DFT results

Ba2RhTaO6 in Fm-3m by DFT (PBEsol) → frequency of the lowest Γ-point optical mode (negative values denote imaginary frequencies) 121.2 cm^-1, refractive index difference ne − no 0.000
Au2SiS3 in Cmc21 by DFT (PBEsol) → frequency of the lowest Γ-point optical mode (negative values denote imaginary frequencies) 31.86 cm^-1, mean high-frequency relative permittivity 6.811, directionally averaged long-wavelength refractive index 2.610
Hf2Ta2CN2 in Imm2 by PET-OMat-S (machine-learned potential) → frequency of the lowest Γ-point optical mode (negative values denote imaginary frequencies) 116.9 cm^-1
Al3P2As in P3m1 by r2SCAN meta-GGA → frequency of the lowest Γ-point optical mode (negative values denote imaginary frequencies) 84.06 cm^-1, average lattice thermal conductivity at 300 K 59.87 W/m·K, lattice thermal conductivity perpendicular to the c axis at 300 K 68.65 W/m·K, lattice thermal conductivity parallel to c (300 K) 42.33 W/m·K, orientation-averaged phonon thermal conductivity at 300 K for isotopically pure material 59.87 W/m·K
HgCdZn2Se4 in Pmm2 by DFT (PBEsol) → frequency of the lowest Γ-point optical mode (negative values denote imaginary frequencies) 22.94 cm^-1, average lattice thermal conductivity at 300 K 1.786 W/m·K, orientation-averaged phonon thermal conductivity at 300 K for isotopically pure material 1.812 W/m·K
AuIn2 in Fm-3m by BEEF-vdW → frequency of the lowest Γ-point optical mode (negative values denote imaginary frequencies) 97.21 cm^-1
Mg2CdZnTe4 in Cm, +1.5% uniaxial strain along [010], other dimensions held by DFT (PBEsol) → frequency of the lowest Γ-point optical mode (negative values denote imaginary frequencies) 34.02 cm^-1, mean high-frequency relative permittivity 7.024, directionally averaged long-wavelength refractive index 2.650
CuIn3P2S2 in P-4m2 by r2SCAN meta-GGA (remark: doubtful) → frequency of the lowest Γ-point optical mode (negative values denote imaginary frequencies) 55.06 cm^-1